Eu4OBr6 (P63mc) (at 300 K) was studied in r2SCAN+rVV10, where its cubic force at classical thermal amplitudes (% of harmonic) equals 21, its four-phonon scattering as a percentage of all scattering of heat-carrying phonons equals 12 and its wave-like tunneling share of κL in percent equals 27.